First-principles data

DD-PBE0 on HSE06 geometries run on zinc-blende GaP (F-43m), Zn on Ga's site next to Zn on Ga's site, charge -1, spin 1/2, about C2v symmetry, nucleus: P with 3 Ga at 2.34 to 2.36 Å and 1 Zn at 2.39 Å, 3.82 Å from the atom with the most spin, mean of 2 alike (remark: probably depends on the cell's size; the isotropic part lacks core polarization) finished: ³¹P isotropic hyperfine interaction a_iso = 43.7 MHz, ³¹P anisotropic hyperfine coupling constant b (A∥ = a + 2b) = 32.9 MHz